With PET-OMAD-S (machine-learned potential), we obtain for orthorhombic AlIn3As2Sb2 in Fmm2, #42 a shear modulus (Hill average) of 22.70 GPa, a Young's modulus (Hill average) of 59.07 GPa, a Poisson's ratio (Hill average) of 0.301, a Vickers hardness (empirical estimate) of 3.428 GPa, a longitudinal speed of sound in a polycrystal of 3.871 km/s and a transverse speed of sound in a polycrystal of 2.066 km/s.
Calculations on monoclinic Sn2TeSe6 in C2/m, #12 with DFT (LDA) yield a shear modulus (Hill average) of 18.72 GPa, a Young's modulus (Hill average) of 47.54 GPa and a Poisson's ratio (Hill average) of 0.270.
With MACE-MPA-0 (machine-learned potential), we obtain for LaLuCu2O2Te2 in P4mm a shear modulus (Hill average) of 15.82 GPa, a Young's modulus (Hill average) of 44.15 GPa, an elastic constant C11 of 134.6 GPa, an elastic constant C12 of 37.42 GPa, an elastic constant C13 of 49.83 GPa and an elastic constant C33 of 93.02 GPa.
Calculations on orthorhombic VWSiGe3 in Amm2, #38 with PET-OMat-S (machine-learned potential) yield a shear modulus (Hill average) of 116.9 GPa, a Young's modulus (Hill average) of 280.0 GPa, a Poisson's ratio (Hill average) of 0.198, a longitudinal speed of sound in a polycrystal of 5.864 km/s, a transverse speed of sound in a polycrystal of 3.599 km/s and an elastic Debye temperature of 482.3 K.
Calculations on monoclinic BiLiS in P21/m, #11 with optB88-vdW yield a shear modulus (Hill average) of 14.26 GPa, a Young's modulus (Hill average) of 35.64 GPa, a Poisson's ratio (Hill average) of 0.250, a longitudinal speed of sound in a polycrystal of 2.829 km/s, a transverse speed of sound in a polycrystal of 1.634 km/s and an elastic Debye temperature of 183.0 K.
With MACE-MPA-0 (machine-learned potential), we obtain for tetragonal SnZnAg2 in I-4m2, #119 a shear modulus (Hill average) of 7.95 GPa, a Young's modulus (Hill average) of 22.87 GPa, an elastic constant C11 of 76.39 GPa, an elastic constant C12 of 57.86 GPa, an elastic constant C13 of 51.51 GPa and an elastic constant C33 of 85.19 GPa.
Calculations on KNa2H3 in Immm with MACE-MPA-0 (machine-learned potential) yield a shear modulus (Hill average) of 10.67 GPa, a Young's modulus (Hill average) of 26.92 GPa, a Poisson's ratio (Hill average) of 0.262, a longitudinal speed of sound in a polycrystal of 4.807 km/s, a transverse speed of sound in a polycrystal of 2.730 km/s and an elastic Debye temperature of 351.2 K.
With DFT-PBEsol, we obtain for monoclinic SnZrMg4O8 in P2/m, #10 a shear modulus (Hill average) of 80.34 GPa, a Young's modulus (Hill average) of 202.3 GPa, a highest zone-centre vibration of the computed cell of 699.2 cm⁻¹, an energy of mixing from Mg2ZrO4 and Mg2SnO4 in the Pbam structure of 0.233 meV/atom, a Poisson's ratio (Hill average) of 0.259 and a longitudinal speed of sound in a polycrystal of 7.347 km/s.
Calculations on rhombohedral TiSi4C5 in R3m, #160 with PET-OMat-S+D3(BJ) (machine-learned potential) yield a shear modulus (Hill average) of 98.93 GPa, a Young's modulus (Hill average) of 255.1 GPa, an elastic constant C11 of 419.9 GPa, an elastic constant C12 of 107.0 GPa, an elastic constant C13 of 72.94 GPa and an elastic constant C33 of 471.9 GPa.
With DFT-PBEsol, we obtain for wurtzite aluminum arsenide a shear modulus (Hill average) of 37.96 GPa, a Young's modulus (Hill average) of 96.91 GPa, an elastic constant C11 of 128.1 GPa, an elastic constant C12 of 50.68 GPa, an elastic constant C13 of 36.45 GPa and an elastic constant C33 of 146.8 GPa. When AlAs (F-43m) is measured, the shear modulus is 44 GPa and the Young's modulus is 116 GPa.
Calculations on trigonal Cd2Pt3 in P-3m1, #164 with PET-MAD-S 1.6 (machine-learned potential) yield a shear modulus (Hill average) of 46.32 GPa, a Young's modulus (Hill average) of 126.5 GPa, an elastic constant C11 of 204.4 GPa, an elastic constant C12 of 109.2 GPa, an elastic constant C13 of 134.3 GPa and an elastic constant C33 of 265.5 GPa.
Calculations on 1T-NiTe2 in P-3m1 with PET-OMAD-S (machine-learned potential) yield a shear modulus (Hill average) of 27.50 GPa, a Young's modulus (Hill average) of 72.58 GPa, an elastic constant C11 of 131.6 GPa, an elastic constant C12 of 43.89 GPa, an elastic constant C13 of 43.63 GPa and an elastic constant C33 of 88.68 GPa.
Calculations on hexagonal MgBaCO3F2 in P63/m, #176 with DFT-PBEsol yield a shear modulus (Hill average) of 33.10 GPa, a Young's modulus (Hill average) of 85.19 GPa, an elastic constant C11 of 127.9 GPa, an elastic constant C12 of 72.30 GPa and an elastic constant C13 of 35.04 GPa.
With PET-OMAD-S (machine-learned potential), we obtain for SrIr2As2 in I4/mmm a shear modulus (Hill average) of 26.13 GPa, a Young's modulus (Hill average) of 71.00 GPa, an elastic constant C11 of 188.7 GPa, an elastic constant C12 of 77.64 GPa, an elastic constant C13 of 60.36 GPa and an elastic constant C33 of 75.51 GPa.
With MACE-MPA-0 (machine-learned potential), we obtain for rhombohedral SnY2CaO6 in R3, #146 a shear modulus (Hill average) of 56.62 GPa, a Young's modulus (Hill average) of 147.5 GPa, an elastic constant C11 of 226.4 GPa, an elastic constant C12 of 112.5 GPa, an elastic constant C13 of 78.70 GPa and an elastic constant C33 of 159.1 GPa.
With PET-MAD-S 1.6 (machine-learned potential), we obtain for Rb2AgRhH6 in P-3m1 a shear modulus (Hill average) of 13.56 GPa, a Young's modulus (Hill average) of 34.18 GPa, an elastic constant C11 of 36.04 GPa, an elastic constant C12 of 12.89 GPa, an elastic constant C13 of 2.40 GPa and an elastic constant C33 of 130.3 GPa.